Calculations on gallium-site titanium paired with a vacancy on the oxygen sublattice (Ti_Ga–V_O) in monoclinic gallia with HSE06 hybrid DFT yield an E_bind ((Ti_Ga-V_O)^{•••} formed from Ti_Ga^{•} + V_O^{••}, energy cost of separating the pair) of -0.73 eV, an E_bind ((Ti_Ga-V_O)^{•} formed from Ti_Ga^{•} + V_O^{×}, energy cost of separating the pair) of -0.38 eV and an E_bind ((Ti_Ga-V_O)^{×} formed from Ti_Ga^{×} + V_O^{×}, energy cost of separating the pair) of -0.18 eV.